formula	space group	method	energy of formation [eV per atom]
V2CP2	C2/m	r2SCAN+D3(BJ)	-0.55